First-principles data

Crystal & Case & Theory & Remark & Ru 3d5/2 core-level binding energy relative to E$_F$ (calibrated against one experimental peak) [eV] & Ru 3d5/2 binding energy shift relative to the substrate peak [eV] \\
\hline
bare Ru(0001) & surface Ru atom (bonded to H and 9 Ru, and to Si of the adsorbate; 0.1 Å above the adsorbate-free surface's top heavy atom) beside reacted SiH(NMe2)3 (split into C6H18N3Si (on Ru) and H (on Ru)), coverage 0.99 per nm² & RPBE ΔSCF on r2SCAN+rVV10 geometries & its lab check passed, but had no case like this; other products may be lower & 279.68 & -0.32 \\